Task: estimate the r2SCAN+rVV10 result for TiNbCo₆ in No. 123 (remark: doubtful).
Answer: average DOS within approximately ±0.2 eV of the Fermi level 0.745 states/eV per atom, spin polarization P close to the Fermi level -60.11 % and largest single-site spin moment (m_max) 1.600 Bohr magnetons

Q: What does WC give for Pt₈NiPd in No. 83?
A: The average DOS within approximately ±0.2 eV of the Fermi level is 1.703 states/eV per atom, the spin polarization P close to the Fermi level is -16.10 % and the largest single-site spin moment (m_max) is 0.709 Bohr magnetons.

Task: estimate the mBEEF result for WTi2C3 in Amm2.
Answer: average DOS within approximately ±0.2 eV of the Fermi level 0.602 states/eV per atom

Task: estimate the HISS result for iridium.
Answer: average DOS within approximately ±0.2 eV of the Fermi level 0.642 states/eV per atom and mean carrier speed at the Fermi energy 10.21 10⁵ m/s

Q: What does HSE06 give for Ta2HfC2Si in I4mm?
A: The average DOS within approximately ±0.2 eV of the Fermi level is 0.224 states/eV per atom, the modulus of rigidity (Hill average) is 119.5 GPa, the isotropic Young's modulus in the Voigt–Reuss–Hill (VRH) scheme is 298.7 GPa, the elastic modulus C11 is 418.4 GPa, the elastic modulus C12 is 140.9 GPa and the elastic modulus C13 is 93.96 GPa.

Task: estimate the PBEsol result for Ti₃NiPd₂Ge₃ in No. 38 (+4.5% uniaxial strain along [100], other dimensions held).
Answer: average DOS within approximately ±0.2 eV of the Fermi level 0.652 states/eV per atom, energy difference ΔE with respect to the unstrained lattice 20.46 meV/atom and uniaxial stress (tension positive) 9.514 GPa

Task: estimate the TM result for nickel diarsenide in No. 58 (on the lattice of NiP2).
Answer: average DOS within approximately ±0.2 eV of the Fermi level 0.276 states/eV per atom

Task: estimate the r2SCAN+rVV10 result for Lu2AuO2 in I4/mmm.
Answer: average DOS within approximately ±0.2 eV of the Fermi level 0.157 states/eV per atom

Task: estimate the TPSS result for ordered Ti₀.₅Hf₀.₅Ga₀.₅Al₀.₅ in No. 47.
Answer: average DOS within approximately ±0.2 eV of the Fermi level 0.723 states/eV per atom and mean carrier speed at the Fermi energy 4.378 10⁵ m/s

Q: What does HSE06 give for SrPdAuSi2 in I-4m2 (+2.4% uniaxial strain along [110])?
A: The average DOS within approximately ±0.2 eV of the Fermi level is 0.337 states/eV per atom.

Task: estimate the HSEsol result for CaCuPtSi₂ in No. 119 (+1.2% biaxial strain in the (001) plane).
Answer: average DOS within approximately ±0.2 eV of the Fermi level 0.336 states/eV per atom, energy difference ΔE with respect to the unstrained lattice 2.387 meV/atom and average in-plane stress (tensile positive) 2.088 GPa

Q: What does HSE06 give for tetragonal iron disilicide (+2% uniaxial strain along [001], other dimensions held)?
A: The average DOS within approximately ±0.2 eV of the Fermi level is 0.302 states/eV per atom, the mean carrier speed at the Fermi energy is 3.024 10⁵ m/s, the energy difference ΔE with respect to the unstrained lattice is 7.432 meV/atom and the uniaxial stress (tension positive) is 9.888 GPa.